Computed values

[ωB97M-V/SMD//B3LYP-D4 with no outer waters] [AuBr(H2O)3]²⁺ in aqueous solution, S = 0 state in square-planar geometry: bond order between gold and bromine from Wiberg analysis = 0.69, lowest Au–OH2 Wiberg bond index = 0.24, largest Au–water Wiberg bond order = 0.39